Relaxed structures from a DFT study of these cases:
- C on O's site with added H near the interface of amorphous HfO2 on amorphous InGaZn4O7
- C on O's site near the interface of amorphous HfO2 on amorphous InGaZn4O7

They can include metastable forms and reference structures, such as a clean host or a free molecule. Learned potentials proposed many of the starting structures, and made any amorphous part.

A periodic cell (CGa11HHf40In11O156Zn44, charge +2, net moment 1 μB), relaxed in r2SCAN:
264
Lattice="11 0 0 0 11 0 0 0 26.5684" pbc="T T T"
O 4.399 8.648 0.138
O 10.955 7.137 0.561
O 2.969 6.492 0.66
In 1.488 2.538 0.853
O 6.79 8.989 0.892
O 9.724 9.519 0.867
Zn 0.162 10.806 1.044
Zn 7.352 7.132 1.118
O 6.195 5.57 1.309
Zn 5.919 1.826 1.426
Zn 2.867 8.386 1.434
O 1.883 9.993 1.436
O 5.199 0.009 1.511
O 1.316 4.496 1.495
In 7.995 10.536 1.568
Zn 4.433 5.997 1.948
O 10.874 1.587 2.012
Zn 3.35 0.081 2.115
Zn 10.176 7.944 2.18
O 7.807 1.464 2.296
O 2.643 1.869 2.474
Zn 5.556 9.166 2.481
O 5.4 3.275 2.57
O 8.913 4.138 2.668
Zn 6.94 4.381 2.684
Ga 9.313 2.375 2.75
O 8.435 7.274 2.793
O 4.273 7.808 2.839
Zn 1.495 5.17 3.252
O 3.475 5.429 3.617
O 7.071 9.962 3.562
Zn 1.003 1.845 3.703
In 3.75 3.214 3.741
O 0.121 6.475 3.667
O 10.321 9.149 3.881
O 4.026 10.555 3.957
In 9.055 5.713 4.114
Zn 5.815 0.233 4.359
Zn 8.224 8.692 4.448
O 9.975 1.864 4.485
O 1.739 3.507 4.468
Ga 3.701 7.081 4.531
O 7.101 4.888 4.615
O 2.227 8.32 4.595
Zn 10.186 10.928 4.625
Ga 0.434 7.922 4.763
O 5.047 2.036 5.01
O 1.304 0.292 5.067
Ga 2.771 10.026 5.117
Zn 6.371 3.358 5.443
O 8.274 7.197 5.688
O 5.058 7.393 5.726
Zn 1.021 4.622 5.939
O 10.039 4.929 5.87
O 8.92 10.376 5.994
Zn 9.547 3.039 6.059
Zn 6.525 6.141 6.078
O 2.341 6.002 6.296
O 6.068 10.835 6.392
Ga 1.196 1.303 6.634
O 0.089 7.896 6.566
Zn 4.693 1.263 6.736
O 7.767 2.433 6.688
Zn 5.383 8.993 6.765
O 3.368 9.57 6.829
Ga 7.748 0.527 6.857
O 5.379 4.502 6.858
O 0.394 2.9 6.95
In 9.465 6.514 7.313
Zn 10.142 9.521 7.263
O 2.871 1.168 7.418
Zn 3.703 5.206 7.438
Zn 2.029 7.529 7.479
O 0.292 0.089 7.727
O 7.615 5.544 8.042
O 5.282 2.021 8.43
In 6.601 3.66 8.405
O 6.351 8.356 8.419
Ga 2.654 10.445 8.398
O 8.224 0.265 8.591
Zn 0.584 3.792 8.733
O 2.549 4.071 8.836
O 10.665 5.506 8.761
O 3.577 6.761 8.83
O 9.487 8.321 8.756
O 1.712 8.889 8.819
Zn 3.269 2.315 9.159
Ga 0.192 0.796 9.44
Zn 4.558 8.326 9.465
In 7.807 9.418 9.574
O 4.142 10.208 9.568
Zn 5.477 0.674 9.735
In 6.653 6.448 9.663
O 1.992 0.701 9.845
O 10.553 2.449 9.812
O 5.359 4.763 10.114
In 0.173 8.811 10.126
Zn 8.257 1.353 10.202
O 7.397 3.078 10.406
In 3.32 5.391 10.415
Ga 10.15 5.87 10.449
O 10.185 10.605 10.392
O 6.827 10.965 10.804
O 4.13 1.918 10.932
O 8.338 6.079 10.938
O 5.735 7.777 10.947
O 0.279 7.099 11.239
Zn 5.577 3.197 11.364
In 3.307 10.845 11.504
O 8.322 8.936 11.627
Zn 10.821 2.64 11.721
Zn 8.319 4.197 11.713
O 10.329 4.497 11.707
O 2.317 4.342 11.904
O 1.553 9.697 11.894
O 8.972 1.357 12.165
O 3.483 6.695 12.217
Zn 9.541 10.355 12.173
Zn 1.932 7.885 12.286
Zn 2.685 2.506 12.376
Zn 6.646 9.901 12.421
Zn 8.134 7.266 12.58
O 4.683 9.605 12.591
Ga 4.943 7.727 12.688
H 7.026 1.105 12.825
O 0.862 1.792 13.021
Zn 0.065 5.594 13.143
C 8.044 1.303 13.179
O 5.497 3.345 13.321
O 3.603 0.923 13.392
O 6.393 6.817 13.474
O 8.216 4.247 13.636
Zn 2.79 5.226 13.607
Zn 1.098 10.837 13.703
O 9.492 6.744 13.917
O 1.318 6.97 13.864
O 10.2 9.953 13.89
Zn 6.363 4.924 14.056
O 7.097 9.435 14.267
O 2.727 3.262 14.36
Zn 10.77 8.154 14.447
Zn 4.102 10.221 14.518
Ga 8.425 2.603 14.57
Hf 4.443 2.349 14.741
O 10.811 4.388 14.711
O 4.479 8.122 14.734
O 2.186 9.56 14.771
Hf 0.836 2.633 15.066
Hf 8.684 10.228 15.325
Hf 9.192 5.387 15.44
O 1.264 0.767 15.539
O 9.876 1.921 15.546
O 3.002 5.724 15.484
Hf 2.557 7.694 15.548
Hf 6.434 7.804 15.554
O 7.182 5.853 15.704
O 4.806 0.677 15.9
O 4.95 3.785 16.101
O 8.472 8.304 16.101
O 8.099 3.645 16.153
O 0.626 7.917 16.242
O 7.601 0.668 16.275
O 10.233 10.014 16.576
O 1.71 3.303 16.799
Hf 1.315 10.318 16.924
O 5.313 6.661 17.046
O 5.921 9.186 16.971
Hf 3.261 4.652 17.185
O 9.743 6.045 17.241
O 2.891 8.881 17.221
Hf 8.779 2.044 17.45
Hf 6.52 4.763 17.477
Hf 10.084 8.072 17.545
Hf 5.883 0.153 17.571
O 1.978 0.743 18.11
O 10.179 3.516 18.203
Hf 4.452 8.002 18.238
O 10.281 1.002 18.332
O 2.913 6.324 18.289
O 7.298 3.07 18.427
O 4.828 4.372 18.537
Hf 0.913 2.336 18.562
O 0.263 9.47 18.697
O 7.644 0.531 18.771
O 7.598 5.892 18.801
O 8.668 8.758 18.887
O 4.781 9.992 18.896
O 5.132 1.574 19.166
O 2.305 3.882 19.174
Hf 9.476 5.142 19.278
O 0.285 6.957 19.349
Hf 9.399 10.622 19.612
O 5.607 7.513 19.847
Hf 4.171 3.289 20.12
Hf 1.812 5.739 20.108
Hf 7.635 7.759 20.312
Hf 7.197 2.085 20.371
Hf 1.071 8.818 20.415
Hf 4.361 0.032 20.512
O 8.606 3.747 20.529
O 0.668 2.059 20.56
O 2.766 7.62 20.608
O 2.404 10.359 20.554
O 10.939 4.733 20.746
O 8.997 1.214 20.798
O 8.985 6.495 20.943
O 5.87 3.485 21.126
O 10.89 10.406 21.09
O 3.349 1.712 21.179
O 3.531 5.021 21.196
O 6.199 0.534 21.345
O 8.365 9.583 21.261
Hf 10.048 2.79 21.6
Hf 4.678 7.456 21.699
Hf 1.601 0.746 21.876
O 4.696 9.524 21.876
O 10.954 8.042 22.084
O 6.704 8.065 22.167
O 1.397 5.994 22.319
Hf 10.195 5.955 22.508
O 5.739 5.948 22.621
O 7.778 2.536 22.669
Hf 6.567 10.112 22.733
Hf 9.89 9.909 22.885
O 10.839 1.2 22.955
O 1.715 3.284 22.963
Hf 6.545 4.135 22.994
O 1.658 9.76 23.02
O 10.285 3.993 23.226
Hf 2.933 4.713 23.156
O 8.261 5.54 23.429
O 3.559 7.342 23.376
Hf 1.526 7.749 23.497
O 4.621 3.541 23.64
O 8.279 10.93 23.552
O 2.372 1.03 23.8
O 8.836 8.31 23.791
Hf 7.105 7.13 24.105
O 5.723 0.619 24.193
Hf 0.539 2.499 24.512
O 10.938 6.749 24.483
O 6.035 8.924 24.499
Hf 7.75 1.553 24.657
O 10.794 9.7 24.748
Hf 4.07 1.932 24.855
Zn 9.148 4.182 24.937
O 2.439 5.728 24.859
O 7.206 3.633 24.975
Hf 1.863 10.464 25.033
O 9.543 2.126 25.105
O 5.599 6.139 25.241
O 2.144 8.442 25.314
Hf 3.916 7.192 25.479
O 2.411 2.958 25.592
Hf 9.846 8.129 25.663
O 3.68 0.075 25.778
O 10.989 4.131 25.763
O 8.188 7.025 25.911
O 0.823 0.918 26.051
Hf 5.566 10.213 26.064
O 7.29 0.41 26.297
Zn 5.926 4.435 26.269
O 5.15 2.625 26.362
Hf 1.102 5.664 26.433

A periodic cell (CGa11HHf40In11O156Zn44, charge +3), relaxed in r2SCAN:
264
Lattice="11 0 0 0 11 0 0 0 26.5684" pbc="T T T"
O 4.423 8.648 0.114
O 3.013 6.48 0.592
O 0.004 7.139 0.566
In 1.452 2.566 0.828
O 6.813 8.951 0.853
O 9.73 9.502 0.853
Zn 0.127 10.833 0.975
Zn 7.357 7.09 1.078
O 1.897 10.02 1.174
O 6.192 5.542 1.273
Zn 2.843 8.384 1.327
Zn 5.921 1.805 1.381
O 1.364 4.525 1.47
O 5.204 10.987 1.492
In 7.989 10.506 1.557
Zn 4.42 5.959 1.906
Zn 3.327 0.072 2.03
O 10.837 1.579 1.979
Zn 10.17 7.919 2.174
O 7.772 1.438 2.276
O 2.582 1.83 2.445
Zn 5.548 9.131 2.401
O 5.307 3.262 2.472
O 8.867 4.111 2.625
Zn 6.884 4.321 2.642
Ga 9.277 2.352 2.727
O 8.418 7.249 2.772
O 4.222 7.82 2.754
Zn 1.46 5.188 3.23
O 7.028 9.93 3.538
O 3.442 5.445 3.603
Zn 0.958 1.803 3.697
In 3.687 3.2 3.686
O 0.076 6.47 3.673
O 10.257 9.134 3.896
O 3.917 10.57 3.91
In 9.005 5.671 4.075
Zn 5.724 0.207 4.288
O 1.679 3.498 4.4
Ga 3.662 7.137 4.427
Zn 8.168 8.633 4.398
O 9.917 1.843 4.463
O 7.041 4.838 4.564
O 2.169 8.324 4.59
Zn 10.101 10.909 4.643
Ga 0.382 7.912 4.781
O 4.968 2.054 4.989
O 1.21 0.273 5.123
Ga 2.706 10.037 5.121
Zn 6.302 3.347 5.457
O 4.99 7.39 5.648
O 8.183 7.158 5.675
O 9.955 4.903 5.84
Zn 0.941 4.576 5.867
Zn 9.482 3.007 6.041
Zn 6.441 6.133 5.963
O 8.875 10.389 6.058
O 5.974 10.834 6.298
O 2.181 5.937 6.387
O 10.982 7.897 6.574
Zn 4.576 1.238 6.695
Ga 1.084 1.281 6.696
O 7.712 2.39 6.706
Zn 5.332 8.988 6.673
O 3.377 9.639 6.81
Ga 7.636 0.482 6.85
O 0.327 2.916 6.919
O 5.408 4.551 6.893
In 9.411 6.485 7.277
Zn 10.1 9.537 7.312
O 2.773 1.155 7.448
Zn 3.668 5.191 7.365
Zn 1.759 7.354 7.658
O 0.067 0.214 7.843
O 7.729 5.386 8.113
O 6.294 8.244 8.29
O 5.209 1.992 8.416
In 6.628 3.556 8.399
Ga 2.635 10.409 8.4
Zn 0.623 3.955 8.608
O 7.666 0.193 8.66
O 2.592 4.023 8.793
O 10.755 5.702 8.754
O 3.464 6.716 8.817
O 9.421 8.434 8.829
O 1.56 8.935 8.791
Zn 3.269 2.258 9.189
Zn 4.503 8.25 9.296
Zn 5.611 0.497 9.514
Ga 0.19 0.966 9.548
O 4.144 10.146 9.547
In 6.654 6.334 9.596
In 7.612 9.282 9.621
O 1.97 0.612 9.87
O 10.795 2.687 9.851
O 5.389 4.674 10.134
In 0.055 9.085 10.18
Zn 8.218 1.153 10.346
In 3.328 5.287 10.366
Ga 10.131 6.068 10.437
O 7.491 2.951 10.46
O 9.976 10.944 10.538
O 5.771 7.784 10.777
O 8.3 6.121 10.933
O 4.06 1.903 10.994
O 6.689 10.998 10.999
O 0.198 7.337 11.221
Zn 5.642 3.032 11.336
In 3.332 10.823 11.499
Zn 0.443 3.17 11.593
O 8.268 8.917 11.597
Zn 8.408 4.208 11.679
O 10.344 4.715 11.714
O 2.226 4.268 11.854
O 1.49 9.789 11.974
O 3.423 6.653 12.082
Zn 1.861 7.918 12.229
Zn 9.402 10.272 12.318
Ga 4.925 7.638 12.415
Zn 2.775 2.447 12.461
Zn 6.556 9.869 12.517
Zn 8.075 7.282 12.636
O 4.586 9.454 12.614
O 8.591 1.195 12.681
O 0.825 1.94 13.025
O 5.56 3.249 13.303
Zn 10.95 5.714 13.262
O 3.598 0.822 13.466
O 6.206 6.831 13.47
C 7.779 1.485 13.577
O 8.199 4.436 13.609
Zn 2.709 5.287 13.561
H 6.868 0.853 13.683
O 1.399 6.991 13.836
Zn 0.955 10.909 13.784
O 9.506 6.901 13.88
Zn 6.31 4.924 14.009
O 10.057 10.029 14.036
O 7.234 9.247 14.206
O 2.788 3.3 14.353
Zn 10.816 8.274 14.524
Zn 3.917 10.188 14.576
Hf 4.489 2.331 14.749
Ga 8.457 2.949 14.69
O 10.727 4.58 14.855
Hf 0.772 2.767 15.005
O 1.918 9.53 14.989
O 4.377 8.343 15.098
O 3.141 5.755 15.427
O 1.204 0.89 15.556
O 9.894 2.161 15.582
Hf 9.148 5.773 15.629
Hf 6.253 7.802 15.587
O 7.023 5.869 15.689
Hf 2.429 7.637 15.71
Hf 8.543 9.891 15.665
O 4.903 0.684 15.896
O 4.999 3.761 16.089
O 7.773 0.735 16.217
O 0.481 7.383 16.216
O 8.666 7.823 16.151
O 8.127 3.83 16.317
O 10.326 9.718 16.586
O 1.672 3.362 16.768
O 6.715 9.428 16.751
Hf 1.268 10.466 17.003
Hf 3.258 4.592 17.081
O 5.28 6.857 17.22
O 2.652 8.858 17.401
Hf 6.056 0.187 17.486
Hf 8.897 2.101 17.472
Hf 6.493 4.857 17.504
O 9.723 5.892 17.583
Hf 10.289 7.888 17.765
O 2.192 0.817 18.105
O 10.473 0.896 18.11
O 2.781 6.246 18.136
Hf 1.019 2.335 18.533
O 10.204 3.376 18.469
O 4.809 4.374 18.485
Hf 4.126 7.881 18.513
O 4.881 9.91 18.635
O 7.797 0.671 18.727
O 7.588 3.352 18.655
O 8.732 8.811 18.814
O 0.294 9.53 18.804
O 7.442 6.005 18.86
O 5.268 1.576 19.097
O 2.352 3.848 19.151
Hf 9.104 4.887 19.378
O 0.51 7.12 19.422
Hf 9.537 10.62 19.597
O 5.642 7.605 19.863
Hf 4.221 3.248 20.08
Hf 1.821 5.668 20.081
Hf 7.678 7.82 20.235
Hf 4.457 10.972 20.326
O 2.991 7.6 20.377
O 0.873 2.014 20.525
Hf 7.261 2.051 20.465
Hf 1.166 8.809 20.476
O 2.519 10.316 20.465
O 9.169 1.337 20.704
O 10.928 4.735 20.665
O 9.049 6.517 20.798
O 5.908 3.518 21.036
O 3.505 1.616 21.148
O 8.523 3.816 21.052
O 3.57 4.997 21.116
O 10.995 10.428 21.127
O 6.302 0.391 21.178
O 8.516 9.604 21.198
Hf 10.306 2.792 21.565
Hf 4.789 7.502 21.717
O 4.728 9.557 21.83
Hf 1.749 0.667 21.867
O 10.957 8.044 22.119
O 6.798 8.105 22.14
O 1.457 6.052 22.207
Hf 10.227 5.948 22.403
O 5.781 5.957 22.626
O 7.456 2.264 22.701
Hf 6.763 4.161 22.844
Hf 6.564 10.145 22.752
O 10.965 1.264 22.89
Hf 9.911 9.895 22.881
O 1.844 3.346 22.959
O 1.788 9.714 22.974
Hf 3.097 4.768 23.106
O 10.38 4.003 23.211
O 8.339 5.616 23.294
O 3.56 7.317 23.308
Hf 1.528 7.728 23.53
O 8.315 10.916 23.549
O 4.729 3.564 23.59
O 2.415 1.023 23.8
O 8.853 8.345 23.827
Hf 7.159 7.124 24.089
O 5.735 0.516 24.157
Hf 0.649 2.499 24.471
O 10.961 6.708 24.494
O 5.98 8.851 24.461
Hf 7.747 1.567 24.657
O 10.889 9.653 24.714
Hf 4.133 1.967 24.792
O 2.474 5.743 24.8
O 7.369 3.732 24.868
O 9.588 2.101 24.996
Zn 9.283 4.15 24.95
Hf 1.937 10.457 25.085
O 5.649 6.144 25.23
O 2.197 8.425 25.312
Hf 3.983 7.206 25.422
O 2.527 2.934 25.617
Hf 9.879 8.116 25.662
O 3.74 0.112 25.77
O 0.089 4.071 25.783
O 8.241 6.971 25.891
O 0.845 0.941 26.005
Hf 5.592 10.196 26.028
O 5.396 2.569 26.213
Zn 6.031 4.44 26.176
O 7.324 0.351 26.265
Hf 1.158 5.683 26.395

A periodic cell (CGa11HHf40In11O156Zn44, charge +3), relaxed in r2SCAN:
264
Lattice="11 0 0 0 11 0 0 0 26.5684" pbc="T T T"
O 4.435 8.672 0.063
O 3.002 6.494 0.613
O 10.983 7.177 0.584
In 1.494 2.599 0.856
O 6.8 8.996 0.882
O 9.718 9.533 0.921
Zn 0.107 10.87 1.02
Zn 7.341 7.133 1.113
O 1.909 10.051 1.111
O 6.18 5.575 1.314
Zn 2.878 8.417 1.341
O 5.226 0.017 1.506
Zn 5.892 1.852 1.474
O 1.341 4.55 1.483
In 7.976 10.542 1.609
Zn 4.396 5.949 1.939
Zn 3.341 0.096 2.014
O 10.841 1.622 2.004
Zn 10.134 7.925 2.21
O 7.759 1.473 2.313
Zn 5.546 9.159 2.448
O 2.613 1.853 2.457
O 5.327 3.303 2.595
O 8.866 4.134 2.658
Zn 6.895 4.374 2.693
Ga 9.272 2.375 2.765
O 8.387 7.256 2.801
O 4.239 7.815 2.756
Zn 1.434 5.17 3.269
O 3.416 5.44 3.62
O 7.024 9.945 3.579
Zn 0.955 1.808 3.69
O 0.046 6.448 3.675
In 3.679 3.207 3.764
O 10.258 9.122 3.921
O 3.927 10.516 3.875
In 8.992 5.685 4.126
Zn 5.705 0.186 4.349
O 1.666 3.488 4.444
Ga 3.683 7.119 4.443
O 9.899 1.823 4.494
O 2.161 8.277 4.518
Zn 8.154 8.647 4.465
O 7.045 4.82 4.636
Zn 10.085 10.893 4.677
Ga 0.378 7.88 4.783
O 1.226 0.253 5.025
O 4.955 1.992 5.022
Ga 2.691 9.99 5.065
Zn 6.294 3.295 5.428
O 8.194 7.142 5.688
O 5.01 7.335 5.671
Zn 0.914 4.565 5.947
O 9.937 4.862 5.865
Zn 9.459 2.975 6.08
Zn 6.454 6.071 6.087
O 8.833 10.315 6.061
O 5.928 10.781 6.358
O 2.183 5.901 6.454
Ga 1.112 1.265 6.595
O -0.001 7.827 6.568
O 7.679 2.317 6.732
Zn 5.305 8.922 6.73
Zn 4.607 1.241 6.769
O 3.28 9.486 6.759
Ga 7.614 0.398 6.893
O 0.331 2.864 6.94
O 5.293 4.4 6.887
In 9.386 6.454 7.314
Zn 10.092 9.439 7.304
O 2.779 1.084 7.363
Zn 3.623 5.126 7.467
Zn 1.798 7.389 7.65
O 0.107 0.112 7.657
O 7.569 5.397 7.993
O 6.297 8.218 8.337
Ga 2.562 10.317 8.299
In 6.569 3.5 8.365
O 5.142 1.918 8.572
O 7.622 0.12 8.706
Zn 0.574 3.763 8.72
O 10.638 5.468 8.724
O 9.355 8.278 8.744
O 1.453 8.903 8.829
O 2.531 3.975 8.948
O 3.471 6.729 8.876
Zn 3.206 2.182 9.197
Ga 0.129 0.777 9.378
Zn 4.575 8.218 9.389
O 4.141 10.117 9.424
Zn 5.732 0.339 9.513
In 6.635 6.282 9.616
O 1.94 0.607 9.729
O 10.608 2.446 9.814
In 7.663 9.193 9.768
O 5.275 4.692 10.104
In 10.878 8.808 10.276
Zn 8.29 1.202 10.392
O 7.345 2.928 10.384
Ga 10.177 5.771 10.446
O 9.963 10.779 10.359
In 3.237 5.372 10.454
O 8.334 5.964 10.893
O 5.957 7.817 10.855
O 0.392 6.971 11.139
O 6.873 10.884 11.076
O 3.912 1.771 11.164
Zn 5.465 3.009 11.154
In 3.159 10.696 11.255
O 8.848 8.735 11.514
Zn 8.312 4.104 11.665
O 10.316 4.374 11.688
Zn 10.748 2.465 11.766
O 1.383 9.655 11.763
O 2.235 4.45 12.055
O 3.568 6.741 12.178
Zn 1.925 7.874 12.25
Zn 9.28 10.476 12.257
O 9.087 1.461 12.441
Zn 2.665 2.591 12.383
O 4.525 9.552 12.375
Zn 8.189 7.225 12.523
Ga 5.069 7.76 12.544
Zn 6.274 10.562 12.844
O 1.001 1.647 13.003
O 5.547 3.438 13.149
Zn 0.211 5.427 13.056
H 6.479 3.158 13.222
O 6.447 6.881 13.463
O 8.115 3.997 13.612
Zn 2.88 5.326 13.64
Zn 0.993 10.721 13.642
O 9.529 6.559 13.826
O 1.313 6.91 13.832
O 5.012 0.678 13.88
O 10.178 9.884 13.93
Ga 8.572 2.223 14.086
O 2.911 2.971 14.318
Zn 6.279 5.022 14.256
O 2.29 9.438 14.297
O 7.211 9.563 14.256
Zn 10.69 8.004 14.383
Zn 4.109 10.068 14.351
O 10.885 4.131 14.615
O 4.569 8.168 14.745
C 6.936 1.61 15.113
Hf 4.717 2.289 15.058
Hf 1.042 2.509 15.052
Hf 9.259 5.185 15.345
Hf 2.55 7.812 15.437
Hf 8.838 10.239 15.404
O 9.753 1.643 15.475
O 3.029 5.811 15.473
Hf 6.523 7.885 15.542
O 1.293 0.596 15.57
O 7.33 5.948 15.684
O 5.176 4.136 15.902
O 7.264 0.732 16.023
O 8.547 8.344 16.07
O 0.644 8.104 16.162
O 8.203 3.712 16.273
O 4.588 1.187 16.641
O 1.862 3.31 16.759
O 10.18 10.045 16.83
O 5.909 9.296 16.965
O 9.831 6.008 17.063
O 5.442 6.738 17.059
O 2.913 9.027 17.101
Hf 3.354 4.785 17.189
Hf 1.29 10.416 17.189
Hf 6.673 4.833 17.439
Hf 8.93 2.176 17.463
Hf 10.168 7.977 17.555
Hf 5.845 0.221 17.781
O 10.275 3.536 18.21
Hf 4.504 8.093 18.179
O 2.123 0.81 18.265
O 10.506 1.03 18.273
O 3.002 6.44 18.287
O 4.919 4.329 18.432
O 7.822 0.531 18.488
O 7.396 3.112 18.468
Hf 1.047 2.419 18.598
O 7.727 6.006 18.768
O 0.395 9.361 18.837
O 8.765 8.751 18.864
O 4.758 10.043 19.023
O 2.383 4.01 19.149
O 0.193 6.73 19.148
O 5.313 1.631 19.346
Hf 9.589 5.223 19.257
Hf 9.489 10.634 19.545
O 5.621 7.569 19.818
Hf 4.251 3.396 20.122
Hf 1.812 5.805 20.132
Hf 7.695 7.776 20.266
Hf 7.254 2.202 20.41
O 9.063 1.315 20.622
O 0.732 2.171 20.571
O 8.673 3.86 20.552
Hf 1.213 9.027 20.631
Hf 4.466 0.135 20.658
O 2.754 7.669 20.668
O 2.499 10.525 20.72
O 10.998 4.767 20.781
O 9.04 6.54 20.948
O 5.941 3.625 21.126
O 10.916 10.547 21.107
O 3.45 1.855 21.22
O 3.559 5.058 21.212
O 8.428 9.641 21.206
O 6.346 0.573 21.387
Hf 10.074 2.859 21.599
Hf 4.75 7.504 21.706
O 4.801 9.571 21.925
Hf 1.659 0.953 21.959
O 0.003 8.051 22.071
O 6.792 8.073 22.133
O 1.435 5.988 22.333
Hf 10.214 5.991 22.525
O 7.841 2.601 22.631
O 5.779 6.001 22.637
Hf 6.734 10.099 22.705
O 1.74 3.189 22.922
Hf 10.024 9.963 22.935
O 10.855 1.264 22.981
Hf 6.588 4.196 23.018
O 1.551 9.762 23.026
Hf 2.927 4.664 23.15
O 10.331 4.037 23.248
O 8.302 5.575 23.444
O 3.619 7.433 23.38
Hf 1.577 7.737 23.516
O 8.386 10.996 23.534
O 4.653 3.576 23.64
O 8.898 8.372 23.794
O 2.443 0.986 23.859
Hf 7.166 7.178 24.117
O 5.784 0.678 24.206
O 10.966 6.789 24.499
O 6.151 8.978 24.476
Hf 0.527 2.536 24.557
Hf 7.775 1.567 24.669
O 2.456 5.758 24.802
Hf 4.115 1.96 24.876
O 10.807 9.791 24.851
O 7.236 3.65 24.974
Zn 9.169 4.224 24.96
O 9.558 2.176 25.143
O 5.665 6.162 25.235
Hf 1.903 10.473 25.164
O 2.154 8.431 25.325
Hf 3.967 7.186 25.452
O 2.435 3.015 25.566
Hf 9.878 8.179 25.7
O 3.747 0.127 25.815
O 0.007 4.181 25.778
O 8.228 7.058 25.919
Hf 5.626 10.244 26.042
O 0.838 0.998 26.064
O 7.363 0.404 26.289
Zn 5.962 4.451 26.274
O 5.183 2.654 26.389
Hf 1.129 5.72 26.419
